r2SCAN gives an ordered alloy with B on 1 of 8 Ga sites in GaAs in F-43m (neutral Ga7BAs8 cell of symmetry F-43m, in tension along [111], other stresses relaxed) (remark: the structure may change to another form before the highest stress; on a k-mesh that may miss the band edges) a calculated band gap (from the highest filled to the lowest empty level, so zero if the guest adds carriers, at 12.5% tensile strain) of 0.00 eV, a calculated band gap (from the highest filled to the lowest empty level, so zero if the guest adds carriers, at 13.8% tensile strain) of 0.00 eV, a calculated band gap (from the highest filled to the lowest empty level, so zero if the guest adds carriers, at 15% tensile strain) of 0.00 eV, a calculated band gap (from the highest filled to the lowest empty level, so zero if the guest adds carriers, at 17.5% tensile strain) of 0.00 eV and a calculated band gap (from the highest filled to the lowest empty level, so zero if the guest adds carriers, at 20% tensile strain) of 0.00 eV.
r2SCAN predicts that cleavage fracture on (101) planes in BaO3Ti in P4mm, tetragonal (tetragonal perovskite structure, cut between atomic planes 0.05 Å apart, with O outermost on both sides) (remark: in r2SCAN the structure is unstable, or nearly so, even before it's strained; on a k-mesh that may miss the band edges) has a calculated band gap (at a rigid opening of 1.4 Å) of 0.70 eV, a calculated band gap (at a rigid opening of 1.9 Å) of 0.17 eV, a calculated band gap (at a rigid opening of 2.6 Å) of 0.00 eV and a calculated band gap (at a rigid opening of 3.6 Å) of 0.00 eV.
r2SCAN predicts that cleavage fracture on (111) planes in O3SrTi in Pm-3m, cubic (cubic perovskite structure, a cut that shares one atomic plane's atoms between the two sides, with O outermost on one side and Sr and O on the other) (remark: in r2SCAN the structure is unstable, or nearly so, even before it's strained; this cut was chosen for its relaxed work, and a flat one may break fewer bonds; on a k-mesh that may miss the band edges) has a calculated band gap (at a rigid opening of 0.15 Å) of 2.20 eV, a calculated band gap (at a rigid opening of 0.3 Å) of 1.93 eV, a calculated band gap (at a rigid opening of 0.45 Å) of 1.64 eV, a calculated band gap (at a rigid opening of 0.6 Å) of 1.38 eV, a calculated band gap (at a rigid opening of 0.8 Å) of 1.08 eV and a calculated band gap (at a rigid opening of 1.05 Å) of 0.79 eV.
HSE06 on r2SCAN geometries gives BeSe in F-43m, cubic (in shear on (111) along [-1-12], other stresses relaxed) (remark: on a coarse k-mesh that may miss the band edges) a band gap (at r2SCAN's highest stress) of 2.02 eV.
r2SCAN gives InSb in F-43m, cubic (in shear on (111) along [1-10], other stresses relaxed) (remark: on a k-mesh that may miss the band edges) a calculated band gap (at 0% shear strain) of 0.00 eV, a calculated band gap (at 1.4% shear strain) of 0.00 eV, a calculated band gap (at 3.5% shear strain) of 0.00 eV, a calculated band gap (at 7% shear strain) of 0.09 eV, a calculated band gap (at 10.5% shear strain) of 0.13 eV and a calculated band gap (at 14% shear strain) of 0.09 eV.
r2SCAN gives GeTe in R3m, rhombohedral (polar rhombohedral structure, in uniaxial strain normal to (0001), lateral lattice held) (remark: on a k-mesh that may miss the band edges) a calculated band gap (at 13.5% tensile strain) of 0.52 eV, a calculated band gap (at 15% tensile strain) of 0.51 eV, a calculated band gap (at 18% tensile strain) of 0.49 eV, a calculated band gap (at 21% tensile strain) of 0.48 eV and a calculated band gap (at 24% tensile strain) of 0.50 eV.
r2SCAN gives cleavage on the (110) plane of GaN in F-43m (cut between atomic planes 1.59 Å apart, with Ga and N outermost on both sides) (remark: on a k-mesh that may miss the band edges) a calculated band gap (at a rigid opening of 1.05 Å) of 1.54 eV, a calculated band gap (at a rigid opening of 1.4 Å) of 1.35 eV, a calculated band gap (at a rigid opening of 1.9 Å) of 1.18 eV, a calculated band gap (at a rigid opening of 2.6 Å) of 1.12 eV and a calculated band gap (at a rigid opening of 3.6 Å) of 1.17 eV.
r2SCAN gives OZn in P63mc, hexagonal (wurtzite structure, under a constant hydrostatic pressure of 8 GPa, in tension along [0001], other stresses relaxed, stress and strain counted from the hydrostatic state) (remark: on a k-mesh that may miss the band edges) a calculated band gap (at 0% tensile strain) of 1.30 eV, a calculated band gap (at 1% tensile strain) of 1.28 eV, a calculated band gap (at 2.5% tensile strain) of 1.25 eV, a calculated band gap (at 5% tensile strain) of 1.18 eV, a calculated band gap (at 7.5% tensile strain) of 1.09 eV and a calculated band gap (at 10% tensile strain) of 0.97 eV.
r2SCAN predicts that cleavage fracture on (100) planes in Al2MgO4 in Fd-3m, cubic (spinel structure, cut between atomic planes 0.90 Å apart, with O outermost on one side and Mg on the other) (remark: may depend on the slab's thickness; on a k-mesh that may miss the band edges) has a calculated band gap (rigidly separated, far apart) of 0.00 eV.
r2SCAN+rVV10 predicts that HfS2 in P-3m1, trigonal (1T polytype, in tension along [10-10], other stresses relaxed) (remark: on a k-mesh that may miss the band edges) has a calculated band gap (at 0% tensile strain) of 1.32 eV, a calculated band gap (at 1% tensile strain) of 1.32 eV, a calculated band gap (at 2.5% tensile strain) of 1.31 eV, a calculated band gap (at 5% tensile strain) of 1.30 eV, a calculated band gap (at 7.5% tensile strain) of 1.30 eV and a calculated band gap (at 10% tensile strain) of 1.30 eV.
HSE06 on r2SCAN geometries predicts that Si in P63/mmc (hexagonal-diamond structure, in tension along [2-1-10], other stresses relaxed) (remark: on a coarse k-mesh that may miss the band edges) has a band gap (at r2SCAN's highest stress) of 0.00 eV.
r2SCAN predicts that an ordered alloy with nitrogen at a site fraction x = 1/8 on the phosphorus sublattice of InP in F-43m, cubic (neutral In8P7N cell of symmetry F-43m, in shear on (111) along [11-2], other stresses relaxed) (remark: on a coarse k-mesh that may miss the band edges) has a band gap (from the highest filled to the lowest empty level, so zero if the guest adds carriers, at r2SCAN's highest stress) of 0.21 eV.
HSE06 on r2SCAN geometries gives NSc in Fm-3m, cubic (in shear on (110) along [1-10], other stresses relaxed) (remark: past the first instability in r2SCAN; on a coarse k-mesh that may miss the band edges) a band gap (at r2SCAN's highest stress) of 0.91 eV.